We ran PBEsol+DMFT on Ni4CoAl5 (space group P4/mmm, tetragonal) and found that its largest long-lived d-shell local moment in the paramagnetic state is 0.214 μB, its maximum short-time (τ = 0) d-shell moment is 1.313 μB and its quasiparticle mass enhancement is 1.226.
When Hf2MnIr2NiAl2 (space group P-4m2, tetragonal) is calculated with DFT-HSE06 (remark: without LO-TO splitting), the highest-frequency Γ mode without LO–TO splitting is 333 cm^-1.
When Bi2YS4Cl (space group C2/m, monoclinic) is calculated with DFT-PBEsol, the electron effective mass m* is 0.24 m_e.
We ran PBEsol+DMFT on Sc2NbMo3 (space group R-3m, rhombohedral) and found that its largest long-lived d-shell local moment in the paramagnetic state is 0.132 μB, its maximum short-time (τ = 0) d-shell moment is 1.782 μB and its quasiparticle mass enhancement is 1.072.
When C26H26Cl2N2S3 (space group P-1) is calculated with rVV10, the mean atomic volume is 10.5 Å³ per atom.
We ran DFT-PBEsol on CrCo2Ge (space group Fm-3m) and found that its mean atomic volume is 11.3 Å³ per atom.
We ran MACE-MPA-0 (machine-learned potential) on SiO2 (silicon(IV) oxide) (space group Cc, monoclinic) (+1.5% equibiaxial strain in (001)) and found that its energy difference ΔE with respect to the unstrained lattice is 1.444 meV per atom and its mean in-plane stress (negative in compression) is 0.964 GPa.
We ran DFT-PBEsol on CaNiSi2 (space group R-3m, rhombohedral) and found that its formation energy is -0.63 eV per atom.